Simulation summary

| Crystal | Space group | System | Theory | Cubic forces at classical thermal displacements percent of harmonic | Four phonon percent of heat carrying phonons scattering | Tunnelling percent of conductivity |
|---|---|---|---|---|---|---|
| Hf3Ni4Bi2Sb2 | I-42m | at 300 K | r2SCAN meta-GGA | 13 | 3 | 2 |
| CN | Pnnm | at 300 K | r2SCAN meta-GGA | 7 | 1 | 0.00 |
| ZnGaCrO4 | Imma | at 600 K | r²SCAN+U | 21 | 8 | 4 |
| ScAlIrO6 | P-31c | at 600 K | r2SCAN meta-GGA | 19 | 5 | 8 |
| zinc blende cadmium sulphide | F-43m | at 300 K | r2SCAN meta-GGA | 24 | 33 | 1 |
| 3R-molybdenum ditelluride | R3m | at 600 K | r²SCAN+rVV10 | 19 | 6 | 0.00 |
| CuMnO3 | P-1 | at 600 K | r²SCAN+U | 20 | 12 | 7 |
| karrooite (magnesium dititanate) | - | at 300 K | r2SCAN meta-GGA | 14 | 8 | 7 |
| B3 beryllium sulphide | - | at 600 K | r2SCAN meta-GGA | 21 | 12 | 1 |
| SnGeO4 | Cmmm | at 600 K | r2SCAN meta-GGA | 17 | 8 | 3 |
| Zn2FeRh3O8 | R-3m | at 300 K | r²SCAN+U | 15 | 5 | 1 |
| Ni3(AsO4)2 (nickel(II) arsenate) | P-1 | at 300 K | r²SCAN+U | 15 | 13 | 8 |